{"formula": "ordered Zn2Ge0.5Si0.5O4", "sg": "I-4", "case": "uniaxial [001] strain of +1.5%", "xc": "DFT (PBE)", "conduction-band effective mass [m_e]": 0.30}
{"formula": "ordered Al0.5In0.5GaO3", "sg": "Cm", "xc": "DFT (PBE)", "conduction-band effective mass [m_e]": 0.24}
{"formula": "HfSnO3", "sg": "Pm-3m", "case": "under 3 GPa pressure", "xc": "DFT (PBE)", "conduction-band effective mass [m_e]": 0.25}
{"formula": "ordered AlAs0.5P0.5", "sg": "F-43m", "xc": "DFT (PBE)", "conduction-band effective mass [m_e]": 0.32}
{"formula": "ordered Si0.75Ge0.25O2", "sg": "Pmmm", "case": "+1.5% uniaxial deformation along [100], cell otherwise fixed", "xc": "DFT-LDA", "conduction-band effective mass [m_e]": 0.48}
{"formula": "ordered Sn0.5Si0.5O2", "sg": "F-43m", "xc": "LAK", "conduction-band effective mass [m_e]": 0.51}
{"formula": "Ca2OF2", "sg": "Cmmm", "case": "under 4.5 GPa pressure", "xc": "DFT-LDA", "conduction-band effective mass [m_e]": 0.64}
{"formula": "Ti2SrGeO6", "sg": "P4/mmm", "case": "under 6 GPa pressure", "xc": "DFT (PBEsol)", "remark": "doubtful", "conduction-band effective mass [m_e]": 0.56}